DFT results

| Compound | System | Theory | Remark | ΔG‡ at 25 °C (maximum rise in G from the reactants or any prior minimum) [kJ/mol] | log10 of the pseudo-first-order Eyring rate constant per bond in s⁻¹ at 25 °C and 1 mol/L etchant |
|---|---|---|---|---|---|
| Ge–H bond oxidation by peracetic acid (PAA) in water for the Ge(SiH3)3-H cluster model of SiGe | 3 additional explicit water molecules, 1 M etchant, single-step oxidation | r²SCAN-D4/SMD//B3LYP-D4 | this method missed its lab check; B3LYP-D4 and ωB97M-V disagree, so the saddle may be misplaced; ωB97M-V's barriers for Ge and SiGe are far above those from measured etch rates | 65.3 | 1.3 |